Simulation summary

intermetallic Ag$_{2}$Zn$_{7}$ in No. 162 by r2SCAN -> average DOS within approximately ±0.4 eV of the Fermi level 0.276 states/eV per atom
NbW2 in P21/m by r2SCAN -> average DOS within approximately ±0.4 eV of the Fermi level 0.449 states/eV per atom, isotropic shear modulus μ (Hill approximation) 117.8 GPa, aggregate Young's modulus Y (VRH) 308.2 GPa, ν$_{H}$ 0.308, polycrystalline longitudinal elastic wave velocity v$_{l}$ 5.241 km s⁻¹, aggregate shear-wave velocity V$_{S}$ 2.762 km s⁻¹
tantalum cobalt nickel silicide TaCoNiSi$_{3}$ in No. 160, As incorporated on the Si sublattice (next to 3 Co and 1 Ni), 1 out of 12 by r2SCAN -> average DOS within approximately ±0.4 eV of the Fermi level 0.333 states/eV per atom
intermetallic Ag$_{5}$In in No. 155 by TM -> average DOS within approximately ±0.4 eV of the Fermi level 0.268 states/eV per atom